Ag2O3 [Fdd2, orthorhombic] was studied in vdW-DF2, where its E_f equals -0.27 eV atom⁻¹. Experimentally, it has a formation enthalpy of 33.89 kJ/mol.
Within PET-MAD-S 1.6 (machine-learned potential), LaPt4Pd [P-6m2, hexagonal] is found to have an E_f of -0.82 eV atom⁻¹.
CaAuP [P6_3/mmc, hexagonal] was studied in BEEF-vdW, where its E_f equals -0.85 eV atom⁻¹.
Within optB88-vdW, CsRbV2N4 [F-43m, cubic] is found to have an E_f of -1.03 eV atom⁻¹.
La4Y4BiSb3 [I4mm, tetragonal] was studied in HSE06, where its E_f equals -1.02 eV atom⁻¹.
Ga4TeS3 [P3m1, trigonal] was studied in r²SCAN+D3(BJ), where its E_f equals -0.67 eV atom⁻¹.
SrPbAlNbO6 [F-43m, cubic] was studied in MS-B86bl, where its E_f equals -2.46 eV atom⁻¹.
Within r2SCAN, CaNi3Al2 [P6/mmm, hexagonal] is found to have an E_f of -0.47 eV atom⁻¹.
Within r2SCAN, BaSr3Cl4I4 [I4mm] is found to have an E_f of -2.43 eV atom⁻¹.
Within HSE06, CaMgTi4O8 [Amm2, orthorhombic] is found to have an E_f of -2.98 eV atom⁻¹.
Ba2Mg3In [R-3m] was studied in SevenNet-0 (machine-learned potential), where its E_f equals -0.22 eV atom⁻¹.
Within r²SCAN+SOC, YScCS [R3m, rhombohedral] is found to have an E_f of -1.57 eV atom⁻¹.
Within PET-MAD-S 1.6 (machine-learned potential), RbSnAs [R3m, rhombohedral] is found to have an E_f of -0.49 eV atom⁻¹.
Within MS2, K2NaI2Br [Immm, orthorhombic] (remark: doubtful: it includes the strain energy of another functional's geometry) is found to have an E_f of -1.67 eV atom⁻¹.
Ti2Mo [I4/mmm] was studied in LDA, where its E_f equals -0.08 eV atom⁻¹.
Within optB86b-vdW, Sc4Cu4O4SSe3 [P4mm, tetragonal] (remark: doubtful: it includes the strain energy of another functional's geometry) is found to have an E_f of -1.96 eV atom⁻¹.
Ta2WCN2 [Pm, monoclinic] was studied in r2SCAN, where its E_f equals -0.77 eV atom⁻¹.
Ca3S2Se [Immm] was studied in r2SCAN, where its E_f equals -2.40 eV atom⁻¹.
Ti2AuB2 [Cmmm, orthorhombic] was studied in PET-OMAD-S (machine-learned potential), where its E_f equals -0.82 eV atom⁻¹.
ScAgZnAl [F-43m, cubic] was studied in PBEsol, where its E_f equals -0.36 eV atom⁻¹.
Y2AgSn [Fm-3m, cubic] was studied in TPSS, where its E_f equals -0.58 eV atom⁻¹.
Within PBEsol, RuAg [P3m1] is found to have an E_f of 0.35 eV atom⁻¹.
Within AM05, Co2Si [P-62m] is found to have an E_f of -0.43 eV atom⁻¹. When Co2Si (Pnma) is measured, the formation enthalpy is -27.6 kcal/mol (298 K, listed as formation energy).
Within r²SCAN+SOC, Cu10SnGe [C2/m, monoclinic] is found to have an E_f of 0.04 eV atom⁻¹.
Within rVV10, NiAs-type PtSn [P6_3/mmc, hexagonal] is found to have an E_f of -0.55 eV atom⁻¹. Experimentally, it has a formation enthalpy of -117 kJ/mol (NiAs type, 298 K).
Nb2Ag [I4/mmm, tetragonal] was studied in LAK, where its E_f equals 0.19 eV atom⁻¹.
Within LDA, KAgCdS2 [P2/c] is found to have an E_f of -0.71 eV atom⁻¹.
Within LDA, Mo2VSi6 [C222] (remark: doubtful: it includes the strain energy of another functional's geometry) is found to have an E_f of -0.57 eV atom⁻¹.
Within PBEsol, PdPt5Ag2 [Immm] is found to have an E_f of -0.01 eV atom⁻¹.
Mg2Hg3S4Te [R3m, rhombohedral] was studied in LDA (remark: doubtful: it includes the strain energy of another functional's geometry), where its E_f equals -0.58 eV atom⁻¹.
Within HSE06, Cs2LiInF6 [P-3m1] (remark: doubtful: it includes the strain energy of another functional's geometry) is found to have an E_f of -2.84 eV atom⁻¹.
Within vdW-DF-C09, Ba2HgAuAs2 [P-6m2, hexagonal] (remark: doubtful: it relaxed to a cell whose proportions differ from the given one's by over 8%) is found to have an E_f of -0.89 eV atom⁻¹.